DFT results

When the complex formed by a vacancy on the nitrogen sublattice and gallium substituting for aluminum in aluminum nitride (charge +2, spin 1/2, about Cs symmetry, nucleus: Al with 4 N at 1.87 to 1.91 Å, 3.02 Å from the atom with the most spin, mean of 2 alike) is calculated with HSE (remark: rough, as it's sensitive to the k-mesh; the isotropic part lacks core polarization), the smallest-magnitude principal value of the ²⁷Al hyperfine tensor is 8.54 MHz, the intermediate-magnitude principal value of the ²⁷Al hyperfine tensor is 8.68 MHz and the aluminum-27 A-tensor principal value with the largest magnitude is 10.7 MHz.

We ran HSE on osmium substituting for aluminum in α-aluminum oxide (charge +2, spin 3/2, about C3 symmetry, nucleus: Al with 6 O at 1.84 to 1.98 Å, 3.52 Å from the atom with the most spin, mean of 3 alike) (remark: the isotropic part lacks core polarization) and found that its smallest-magnitude principal value of the ²⁷Al hyperfine tensor is 0.86 MHz, its intermediate-magnitude principal value of the ²⁷Al hyperfine tensor is 0.95 MHz and its aluminum-27 A-tensor principal value with the largest magnitude is 2.71 MHz.